{"compound": "O vacancy with 2 of its neighboring O swapped for 2 N, near the a-HfO₂/a-InGa₃Zn₂O₈ interface", "system": "0.7 Å deep in a-InGa₃Zn₂O₈, measured from interface 1", "method": "HSE06", "remark": "one site in one model; the defect moves or rebonds away from this site; this method missed its lab check", "isotropic 14N hyperfine parameter at the most spin-polarized atom in charge state +1 [MHz]": 23.2}
{"compound": "dissociative electron ionisation of an isolated GeCl₂(OH)₂ molecule into GeCl₂(OH)⁺, neutral OH and 2 outgoing electrons", "method": "r2SCAN-D4//ωB97X-D3(BJ)", "remark": "not checked against measurements", "thermochemical threshold at 0 K [eV]": 12.40}
{"compound": "β-Si₃N₄(0001) with 6.0 NH₂/nm² and 6.0 NH/nm²", "system": "band of the antisymmetric N-H stretch of NH2 bonded to Si (2 modes per cell) at the reacting site after the step N-H* + Hf(NMe2)4 → N-Hf(NMe2)3* + HNMe2, 1.5 nm² supercell", "method": "rev-vdW-DF2", "remark": "such values missed their lab check in r2SCAN+rVV10; the product may have lower forms", "ω_harm (intensity-weighted mean) [cm⁻¹]": 3481}
{"compound": "gas-phase dissociation Zn(OiPr)2⁺ → Zn(OiPr) + OiPr⁺ (rearranged)", "method": "ωB97M-V//ωB97X-D3(BJ)", "remark": "not checked against measurements", "D(0 K) [eV]": 0.18}
{"compound": "the gas-phase silylation HfI4 + Si2H6 → Hf(SiH3)I3 + SiH3I", "method": "PBE0-D3(BJ)//ωB97X-D3(BJ)", "remark": "not checked against measurements", "enthalpic barrier at 298 K from infinitely separated reactants along the singlet reaction path [kJ mol⁻¹]": 115.9}
{"compound": "an O vacancy near the interface of amorphous SiO2 on amorphous InGaZnO4", "system": "5.5 Å into the amorphous SiO2 from interface 1, total charge 0, reaction: Si-Si + H2 → Si-H + H-Si", "method": "r2SCAN + harmonic transition-state theory", "remark": "one path at one site in one model; may include a change elsewhere in the stack; only H's modes are counted; no tunnelling; not checked against measurements", "deuterium kinetic isotope effect (kH/kD) on the forward rate constant at 125 °C": 1.6, "deuterium kinetic isotope effect (kH/kD) on the forward rate constant at 400 °C": 1.8, "ratio of reverse rate constants for H and D, kr(H)/kr(D), at 125 °C": 2.6, "ratio of reverse rate constants for H and D, kr(H)/kr(D), at 400 °C": 1.9}
{"compound": "CH₂C(ads) → CH₂(ads) + C(ads) on mixed-terminated (Al/Rh) RhAl(110)", "method": "optB88-vdW//rev-vdW-DF2", "remark": "not checked against measurements", "energy of reaction with all species adsorbed separately [eV]": 1.50}
{"compound": "hydroxylated α-cristobalite SiO₂(101) with 4.9 single silanols per nm²", "system": "reaction O-MoCl4* + AlMe3 → O-MoMeCl3* + AlMe2Cl (ligand swap with a co-reactant; following O-H* + MoCl5 → O-MoCl4* + HCl; the grafted Mo is bonded to one O of the surface), surface cell area 1.63 nm²", "method": "RPBE//r2SCAN+rVV10", "remark": "not checked against measurements", "precursor-state adsorption energy before reaction (negative = bound) [eV]": 0.12, "energy of reaction between isolated reactants and isolated products [eV]": -0.69, "energy of the adsorbed products relative to the separated reactants, before desorption [eV]": 0.00, "E_des (product) [eV]": -0.69}
{"compound": "hydroxylated monoclinic HfO2(-111), with 2.3 terminal OH and 2.3 bridging OH per nm²", "system": "band of the bend of OH bonded to two Hf (the highest in wavenumber of 4 such; one mode per cell) at the reacting site after the step O-H* + Hf(OMe)4 → O-Hf(OMe)3* + MeOH, 1.3 nm² cell", "method": "PBEsol", "remark": "such values missed their lab check in r2SCAN+rVV10; the product may have lower forms", "harmonic frequency [cm⁻¹]": 1090}
{"compound": "elemental silicon", "system": "interstitial Ta (Taᵢ), net spin moment: 3 μB for charge +2, 2 μB for charge +1", "method": "HSE06", "remark": "the spin is unsure; such values missed their lab check", "luminescence band width at 0 K for capture of an electron by the defect with charge +2 [eV]": 0.11, "FWHM at 0 K of the luminescence from hole capture by a centre of charge +1 [eV]": 0.11}
{"compound": "single F atom adsorbed on the pristine β-Mo₂N(001) surface", "method": "rev-vdW-DF2", "remark": "not checked against measurements", "E_ads (vs. isolated atom, negative = bound) [eV]": -5.235}
{"compound": "neutral Sb atom interacting with a neutral Cs atom in vacuum", "system": "lowest electronic state found, relative to the separated-atom limit", "method": "scalar-relativistic PBE0", "remark": "not checked against measurements", "interaction energy ΔE_int at 2.4 Å [eV]": 1.519, "interaction energy ΔE_int at 2.6 Å [eV]": 0.543, "interaction energy ΔE_int at 2.8 Å [eV]": -0.372, "interaction energy ΔE_int at 3 Å [eV]": -0.833}
{"compound": "tetragonal SrTiO₃(001) (clean, SrO-terminated)", "system": "etch step *OH + *OH → *O + H2O(g) (H2O forming from OH and a neighbouring OH; once the site has reacted with 2 HBr), surface unit cell of 1.21 nm²", "method": "RPBE//r2SCAN+rVV10", "remark": "not checked against measurements; the product is barely a minimum", "reaction energy of the product desorption step [eV]": 0.62}
{"compound": "reaction TaCl₅* + AlH₃* → AlH₃Cl* + TaCl₄* on the Al-terminated Al₃Ta(110) surface", "method": "RPBE//rev-vdW-DF2", "remark": "this method puts whole depositions too far uphill; the program warned about an electronic state", "energy of reaction with all species adsorbed separately [eV]": -0.85}
{"compound": "perovskite-type SrTiO₃/LaAlO₃ superlattice with (110) interfaces", "system": "cation planes per layer: 2 and 2 alternating, stress: 0, space group: P2/m, axes: pseudocubic, a ≤ b", "method": "r2SCAN+rVV10", "remark": "not checked against measurements", "lattice parameter a [Å]": 3.835, "b [Å]": 3.838, "unit cell parameter c [Å]": 3.846, "V_cell/Z [Å³]": 56.61, "average cation–anion–cation bond angle between linked octahedra [deg]": 171.1}
{"compound": "single adatom of Co on Cu(100) with one quarter of its top-layer sites taken by Al", "method": "r2SCAN+rVV10", "remark": "the added element's arrangement is assumed", "closest Cu separation at the energetically most favourable adsorption site [Å]": 2.40, "adatom z coordinate at its ground-state site, with the clean surface's topmost atom at z = 0 [Å]": 1.54, "Bader charge at the preferred adsorption site [e]": -0.20, "abs(μ_spin) on the adatom (Hirshfeld, lowest site) [Bohr magnetons]": 2.07}
{"compound": "zinc-blende ZnS", "space_group": "F4̄3m", "system": "interstitial H neighboring Na incorporated on the Zn sublattice (Hᵢ–Na_Zn), charge 0, C3v symmetry, local vibrational mode: the highest of 8, mainly a stretch of S-H", "method": "PBEsol at r2SCAN's lattice", "ω_harm (64-site cell, 1 k-point) [cm⁻¹]": 2498}
{"compound": "bare cubic TaN(100), distorted", "system": "HfI4 adsorbed, 1.54 nm² surface unit cell", "method": "rev-vdW-DF2//r2SCAN+rVV10", "remark": "not checked against measurements; a structure isn't fully relaxed; its electronic state is in doubt; the ideal slab's distortion is peculiar to this cell", "molecular adsorption energy (negative if bound) [eV]": -4.04}
{"compound": "SiH₃CH₂CHCH₂(ads) → CH₂CHCH₂(ads) + SiH₃(ads) on NiSi₂(111) with Si termination", "method": "harmonic transition-state theory on rev-vdW-DF2", "remark": "this method missed its lab check on barriers", "log10 k_fwd (s⁻¹) at 200 °C": 1.7, "log10 k_fwd (s⁻¹) at 300 °C": 3.7, "log10 k_fwd (s⁻¹) at 400 °C": 5.1, "log₁₀(k_−1/s⁻¹), reverse step, per site with θ = 1 for each reacting adsorbate, T = 300 °C": -0.1, "common logarithm of the reaction probability per molecule striking the surface from the gas at 300 °C": -5.7}
{"compound": "c-diindium trioxide", "system": "interstitial H neighboring Ga incorporated on the In sublattice (Hᵢ–Ga_In), charge +1, on the In site with 6 O at 2.13 to 2.23 Å, atom: O with 1 H at 0.99 Å, 3 In at 2.19 to 2.24 Å and 1 O at 2.57 Å, 1.0 Å from the defect", "method": "r2SCAN", "ground-state partial charge on oxygen from Bader analysis [e]": -1.32, "Δq_Bader(O) relative to the pristine bulk [e]": -0.03}
{"compound": "Co(acac)2/purge/SiH₃N(CH₃)₂/purge thermal ALD cycle for CoSi on CoSi(100) (Co/Si termination)", "system": "doses: 10 Pa for 2 s then 100 Pa for 10 s, with 5 s purges, acac: acetylacetonate", "method": "a mean-field microkinetic model on optB88-vdW//rev-vdW-DF2 (worse than guessing on published processes)", "remark": "this model missed its lab check; growth from the precursor alone may be false; the model has no sink for the precursor's carbon, so any that stays limits growth; self-limited growth, off the film's composition, with solid C favoured", "net Co deposition per ALD cycle at 400 °C [atoms/nm²]": 1.6, "net Si deposition per ALD cycle at 400 °C [atoms/nm²]": 3.2}
{"compound": "HCHO adsorbed on hydroxylated anatase TiO2(001), with 4.7 terminal OH per nm²", "system": "coverage 0.78 per nm², intact", "method": "ωB97M-V//r2SCAN+rVV10", "remark": "not checked against measurements; the real surface's reconstruction is left out; at best metastable, as a reacted form is lower in r2SCAN+rVV10", "binding energy to the surface (negative if bound) [eV]": -0.48}
{"compound": "the reaction Ru(CH3NC(CH3)NCH2)(Me-amd)* → Ru(Me-amd)* + CH3NC(CH3)NCH2* on Ru(0001)", "system": "Me-amd: N,N'-dimethylacetamidinate", "method": "harmonic transition-state theory on r2SCAN+rVV10//rev-vdW-DF2", "remark": "the same calculation in rev-vdW-DF2 missed its lab check on barriers", "log10 k_fwd (s⁻¹) at 200 °C": 4.6, "log10 k_fwd (s⁻¹) at 300 °C": 6.6, "log10 k_fwd (s⁻¹) at 400 °C": 8.0, "log₁₀(k_−1/s⁻¹), reverse step, per site with θ = 1 for each reacting adsorbate, T = 300 °C": 5.1}
{"compound": "O vacancy near the amorphous Al₂O₃/amorphous InGaZn₄O₇ interface", "system": "6.7 Å into the amorphous InGaZn4O7 from interface 2, total charge +2, reaction: H in the O vacancy + H on a nearby anion → the vacancy + H2", "method": "r2SCAN", "remark": "one path at one site in one model; may include a change elsewhere in the stack; not checked against measurements", "Ea (forward) [eV]": 1.56, "reverse energy barrier [eV]": 0.75, "reaction energy (negative = exothermic) [eV]": 0.82}
{"compound": "the gas-phase dissociative electron attachment e⁻ + TeEtF → TeF + C2H5⁻", "method": "PBE0-D3(BJ)//ωB97X-D3(BJ)", "remark": "not checked against measurements", "thermochemical threshold at 0 K [eV]": 2.60}
{"compound": "Al,F-codoped polar orthorhombic ZrO₂ (Pca2₁) with Al on 6.25% of cation sites and F on 3.12% of anion sites", "system": "fully relaxed, one Zr₃₀Al₂O₆₂F₂ SQS, uniform switching through the tetragonal P4_2/nmc structure", "method": "r2SCAN", "remark": "the same calculation in r2SCAN+rVV10 missed its lab check; real films switch at far lower fields", "theoretical intrinsic coercivity from the steepest slope of the polarization-reversal path, forward [MV/cm]": 9.6, "Ec,int from the path's maximum slope, backward direction [MV/cm]": 6.1}
{"compound": "gas-phase reaction Re(CO)5 → Re(CO)4 + CO", "method": "PBE0-D3(BJ)", "remark": "not checked against measurements", "bond dissociation enthalpy (BDE) at 298 K [kJ mol⁻¹]": 219.8, "entropy change of the reaction at 298 K and 1 bar [J/(mol K)]": 162}
{"compound": "gaseous TeCl(NHMe)", "system": "name: chloro(methylamido)tellurium", "method": "ωB97M-V without VV10//ωB97X-D3(BJ)", "remark": "not checked against measurements", "α_iso (static, electronic) [Å³]": 11.5}
{"compound": "Cl⁻ production by DEA to gas-phase BCl₂(AsH₃) with BCl(AsH₃) as the neutral fragment", "method": "ωB97M-V//ωB97X-D3(BJ)", "remark": "not checked against measurements; a ligand is only loosely held, with no true bond", "thermochemical threshold at 0 K [eV]": 0.15}
{"compound": "homogeneous gas reaction Si(CH₃)₄ + OH → Si(CH₂)(CH₃)₃ + H₂O (abstraction route)", "method": "transition-state theory with Eckart tunneling on CCSD(T)//ωB97X-D3(BJ)", "remark": "this method's rates of abstraction were about tenfold off measurements", "log₁₀ of the rate coefficient in cm³ molecule⁻¹ s⁻¹ at 100 °C in the high-pressure limit": -12.8, "log₁₀ of the rate coefficient in cm³ molecule⁻¹ s⁻¹ at 200 °C in the high-pressure limit": -12.6, "log₁₀ of the rate coefficient in cm³ molecule⁻¹ s⁻¹ at 300 °C in the high-pressure limit": -12.5, "log₁₀ of the rate coefficient in cm³ molecule⁻¹ s⁻¹ at 400 °C in the high-pressure limit": -12.3}
{"compound": "Ge dangling bond with three Ge back-bonds in the near-interface region of Ge(111) covered by GeO₂", "system": "z = 1.0 Å into Ge, with z = 0 at interface 1", "method": "HSE06", "remark": "one site in one model", "total spin magnetization in charge state -1 [Bohr magnetons]": 0.00, "length of the shortest bond formed by the Ge atom, with Ge, in the -1 charge state [Å]": 2.482, "atomic charge of Ge in the intrinsic atomic orbital basis, charge state -1 [e]": -0.07}
{"compound": "H₂O₂-induced Ge–Si bond oxidation with F⁻ participation in aqueous medium for a cluster mimicking SiGe (GeH₂(SiH₃)-SiH₃)", "system": "3 extra explicit H2O, preassociated etchant at 1 mol/L, multistep oxidation", "method": "ωB97M-V/C-PCM//B3LYP-D4", "remark": "this method missed its lab check; ωB97M-V's barriers for Ge and SiGe are far above those from measured etch rates", "largest free energy barrier at 25 °C measured from the reactants or any preceding minimum [kJ mol⁻¹]": 92.0, "common logarithm of the transition-state theory (TST) rate per bond per second with 1 molar pre-associated etchant at 25 °C": -3.3}